DFT results

## Al2MoKF6 in Fm-3m, No. 225, with the lattice vectors of KMoTl2F6
PBE results
mean distance to the nearest neighbour: 2.350 Å
mean distance from the Al site to its 12 nearest neighbours: 3.261 Å

## ordered GaSe0.5S0.5 in P-3m1, No. 164
HSE06@PBE results
computed band gap: 1.99 eV

## PtNiSi2 in Pmn21
PBE results
lattice constant a: 3.521 Å
lattice constant b: 5.402 Å
lattice constant c: 5.837 Å
density: 9.271 g/cm³
mean distance to the nearest neighbour: 2.367 Å
shortest distance from Ni to its first shell of neighbours: 2.372 Å

## H2SnMoO6 in R-3
PBEsol results
remark: doubtful: it includes the strain energy of another functional's geometry
energy of formation: -1.37 eV/atom

## AlY5N6 in P-6m2, No. 187
AM05 results
remark: doubtful: it includes the strain energy of another functional's geometry
energy of formation: -1.43 eV/atom

## HfLi8O6 in R-3, No. 148
PW91 results
computed band gap: 5.49 eV

## TiN
PET-MAD-S 1.6 (machine-learned potential) results
energy of formation: -1.99 eV/atom
measured: formation enthalpy = -80 kcal/mol, or -1.73 eV/atom (298 K)

## gamma-VLi3O4
r2SCAN results
remark: doubtful
hole mass (harmonic mean over directions): 4.029 m_e